{"compound": "diamond cubic Si", "system": "substitutional C impurity paired with a substitutional Zn impurity, charge -1, spin 1/2, about Cs symmetry, nucleus: Si with 4 Si at 2.36 to 2.37 Å, 3.88 Å from the atom with the most spin, mean of 2 alike", "method": "HSE06 hybrid DFT", "net spin on the atom (in its Voronoi cell) [electrons]": 0.015, "net s spin on the atom (in its PAW sphere) [electrons]": 0.001, "net p spin on the atom (in its PAW sphere) [electrons]": 0.006}
{"compound": "low-density non-crystalline InGaZnO4 (mass density 5.53 g/cm³)", "system": "Zn atom (bonded to 4 O at 1.88 to 2.13 Å), defect-free, quenched sample 2", "method": "r2SCAN meta-GGA", "remark": "such values missed their lab check; a learned potential made the glass", "quadrupole coupling C_Q of ⁶⁷Zn [MHz]": 29.4, "field-gradient asymmetry η": 0.03}
{"compound": "amorphous SiO2 surface with OH at an areal density of 4.1 nm⁻²", "system": "C atom (in a molecule with no bond to the surface; bonded to 3 H and C; one of 2 alike) of intact adsorbed iPrOH, coverage 0.69 per nm²", "method": "PBEsol ΔSCF on r²SCAN+rVV10 geometries", "remark": "its lab check passed, but had no case like this; one small patch, and a learned potential made the glass; the surface is metastable, as it has a lower form", "core-level C 1s binding energy (from the vacuum level of the adsorbate-free surface, calibrated to one measured line) [eV]": 290.08}
{"compound": "trigonal V2N", "space_group": "P-31m, #162", "system": "Co atom occupying a vanadium lattice site, rich limits set by the pure elements or spontaneous vacancies, ignoring other compounds", "method": "optB86b-vdW on r²SCAN geometries", "remark": "not checked against measurements", "solution energy (V-rich, Co from bulk Co) [eV]": 1.93, "solution energy (N-rich, Co from bulk Co) [eV]": 0.29}
{"compound": "gaseous Ca(MeCp)2", "method": "PBE0-D3(BJ)", "shortest Ca-C distance (centre to ligand) [Å]": 2.604, "longest Ca-C distance (centre to ligand) [Å]": 2.622, "intrinsic atomic orbital charge on the central Ca [e]": 1.90, "Bader charge on the central Ca [e]": 1.50}
{"compound": "amorphous-phase Ga2O3", "system": "Ga atom (bonded to 4 O; 3.27 Å from the defect) at interstitial H (charge -1; as a hydroxyl; nearest metals Ga at 2.3 Å, Ga at 2.5 Å, Ga at 2.6 Å, Ga at 2.9 Å and Ga at 3.2 Å)", "method": "r2SCAN meta-GGA", "remark": "such values missed their lab check; a learned potential made the glass; metals trap two of the electrons, and in HSE06 such forms are almost never as stable as charge +1; includes a lasting rearrangement of the glass", "quadrupole coupling C_Q of ⁷¹Ga [MHz]": 21.7, "field-gradient asymmetry η": 0.50}
{"compound": "gaseous MnF3", "system": "name: manganese trifluoride", "method": "ωB97M-V//ωB97X-D3(BJ)", "Mn 3d share of the extra electron's orbital in the relaxed anion [%]": 59, "F 2p share of the extra electron's orbital in the relaxed anion [%]": 39, "root-mean-square radius of the extra electron's orbital in the relaxed anion [Å]": 1.4}
{"compound": "product complex of the gas-phase reaction Si(OCH3)3(CH2CH2CH3) + Si(NH2)4 → Si(NH2)3(NHSi(OCH3)2(CH2CH2CH3)) + CH3OH", "system": "singlet; second reactant: a molecular model of an amino group; surface modeled: silicon nitride", "method": "ωB97M-V//ωB97X-D3(BJ)", "remark": "not checked against measurements", "enthalpy at 298 K relative to the separated reactants [kJ/mol]": -3.3}
{"compound": "Mo(110) (clean surface)", "system": "reaction Hf(NMe2)4 → Hf(NMe2)3* + NMe2* (Hf(NMe2)4 = tetrakis(dimethylamido)hafnium) at a full inhibitor layer of butylphosphonic acid (bound by BuPO3H2 → PC4H10O3* + ½ H2; 5.9 per nm²), less one molecule per cell,, 1.54 nm² cell, gas at 10 Pa", "method": "transition-state theory on rev-vdW-DF2//r²SCAN+rVV10", "remark": "not checked against measurements; a structure isn't fully relaxed; a surface atom is drawn up, over an unknown barrier; from a constrained structure, not a true saddle; the inhibitors move aside, over an unknown barrier; the reference layer relaxed to a lower form; with estimated vibrations", "log10 of the rate constant of the reaction from the adsorbed state in s⁻¹ (250 °C)": -83.3}
{"compound": "Ru(0001), with a quarter layer of O in hcp hollows (2×2)", "system": "surface Ru atom (bonded to 9 Ru, and to F of the adsorbate; 1.2 Å below the adsorbate-free surface's top heavy atom) beside intact adsorbed BF3, coverage 0.99 per nm²", "method": "r²SCAN ΔSCF on r²SCAN+rVV10 geometries", "remark": "its lab check passed, but had no case like this", "core-level Ru 3d5/2 binding energy (from the Fermi level, calibrated to one measured line) [eV]": 279.66, "core-level Ru 3d5/2 binding-energy shift (relative to the substrate's own line) [eV]": -0.33, "initial-state part of the Ru 3d5/2 shift (relative to the substrate's own line) [eV]": -0.28, "final-state (screening) part of the Ru 3d5/2 shift (relative to the substrate's own line) [eV]": -0.05}
{"compound": "single gas-phase pair of neutral Xe and Pb atoms", "system": "lowest electronic state found, spin-unrestricted", "method": "scalar-relativistic r²SCAN", "net number of unpaired spins (2.8 Å apart)": 2, "net number of unpaired spins (3 Å apart)": 2, "net number of unpaired spins (3.25 Å apart)": 2}
{"compound": "hexagonal GaN", "system": "As atom occupying a N lattice site paired with an O atom occupying a N lattice site, charge +1", "method": "r2SCAN meta-GGA", "Bader charge of Ga (one atom 1.4 Å from the defect's centre) [e]": 1.44, "Bader charge of Ga (one atom 2.4 Å from the defect's centre) [e]": 1.42, "Bader charge of Ga (mean over 2 atoms 2.5 Å from the defect's centre) [e]": 1.65, "Bader charge of Ga (mean over 2 atoms 3.4 Å from the defect's centre, the lower in value of 2 sorts there) [e]": 1.42, "Bader charge of Ga (one atom 3.4 Å from the defect's centre, the higher in value of 2 sorts there) [e]": 1.65, "Bader charge of N (mean over 2 atoms 3.5 Å from the defect's centre) [e]": -1.61}
{"compound": "AuCu3-type YTl3", "system": "r2SCAN structure", "method": "HSE06 + Boltzmann transport with a constant mean free path", "remark": "not checked against measurements", "transverse orbital magnetoresistance Δρ/ρ (averaged over three axes, with field times mean free path at 100 T nm) [%]": 3.4, "transverse orbital magnetoresistance Δρ/ρ (averaged over three axes, with field times mean free path at 1000 T nm) [%]": 53, "longitudinal orbital magnetoresistance Δρ/ρ (averaged over three axes, with field times mean free path at 100 T nm) [%]": 1.8, "longitudinal orbital magnetoresistance Δρ/ρ (averaged over three axes, with field times mean free path at 1000 T nm) [%]": 29}
{"compound": "polar o-phase (Pca21) ZrO2 (011) film with 8 layers of metal ions and vacuum on both sides", "system": "polar axis c, at +3% biaxial strain, with 1 × (OH⁻ added on the positive face and H⁺ added on the negative face) per 40 Å² cell", "method": "r²SCAN on r²SCAN+rVV10 geometries", "remark": "not checked against measurements; includes the effect of the field from its faces' net charge; rough, as the bare film leaves this phase", "energy change from the bare film (per pair of charges put on the faces, taking up H2O, negative if favorable) [eV]": -0.792}
{"compound": "gas-phase reaction Hf(SiH3)Cl3 → HfCl3 + SiH3", "method": "r²SCAN-D4//PBE0-D3(BJ)", "remark": "not checked against measurements", "bond dissociation enthalpy at 298 K [kJ/mol]": 240.5}
{"compound": "bare CoSi2(111), ending in a Si-Co-Si trilayer", "system": "O atom (bonded to C; O-C 1.18 Å) of intact adsorbed CoCp(CO)2, coverage 0.91 per nm²", "method": "r²SCAN ΔSCF on r²SCAN+rVV10 geometries", "remark": "its lab check passed, but had no case like this; partly dissociated, with a bond stretched by over 18%", "core-level O 1s binding energy (from the Fermi level, calibrated to one measured line) [eV]": 531.14}
{"compound": "H2/NiAl(110) adsorption system (Al/Ni-terminated, 12.8 Al/nm² preadsorbed)", "system": "0.94 nm² cell", "method": "rev-vdW-DF2", "remark": "this method missed its lab check on clean surfaces", "adsorption energy (negative if bound) [eV]": -0.05, "change in adsorption energy from the clean surface (positive if weaker) [eV]": -0.01}
{"compound": "single gas-phase pair of neutral Cr and Mo atoms", "system": "lowest electronic state found, spin-unrestricted", "method": "scalar-relativistic MP2", "remark": "unlike r2SCAN's", "net number of unpaired spins (0.4 Å apart)": 0.00}
{"compound": "hexagonal ZrRuP", "system": "r2SCAN structure", "method": "HSE06 hybrid DFT", "mean Fermi velocity [×10⁵ m/s]": 3.27}
{"compound": "In-Ga-Zn oxide (amorphous, 2:1:1 metal atomic ratio)", "system": "O atom (bonded to 2 In and 1 Ga at 1.84 to 2.17 Å), defect-free, quenched sample 1", "method": "r²SCAN with semicore states", "remark": "such values missed their lab check; a learned potential made the glass", "quadrupole coupling C_Q of ¹⁷O [MHz]": 6.00}
{"compound": "In-Ga-Zn oxide (amorphous, 1:4:1 metal atomic ratio)", "system": "Ga atom (with a share of the trapped electrons; neighbours O at 1.84, 1.86 and 1.92 Å; nearest metal In at 2.59 Å; 2.91 Å from the defect) at an O vacancy holding one H (charge -1; as H on metal; the missing O was bonded to 3 Ga; nearest metals Ga at 1.8 Å, Ga at 2.0 Å, Ga at 2.3 Å, In at 2.8 Å and Ga at 2.9 Å)", "method": "r2SCAN meta-GGA", "remark": "a learned potential made the glass; metals trap two of the electrons, and in HSE06 such forms are almost never as stable as charge +1; includes a lasting rearrangement of the glass", "gain of s electrons in the atom's sphere (relative to the same atom without the defect)": 0.10}
{"compound": "InCl3(PH3) → InCl3 + PH3 (gas phase)", "method": "PBE0-D3(BJ)//ωB97X-D3(BJ)", "remark": "not checked against measurements", "bond dissociation energy at 0 K [eV]": 0.74}
{"compound": "gaseous VEtCl3", "system": "name: trichloro(ethyl)vanadium", "method": "ωB97X-D3(BJ)", "zero-point energy [eV]": 1.870}
{"compound": "the reaction Ir(CH2CHCH2)* → Ir(CH2CCH2)* + H* on Ir(211)", "method": "rev-vdW-DF2", "remark": "this method puts whole depositions too far uphill", "reaction energy (each species adsorbed separately) [eV]": -0.18}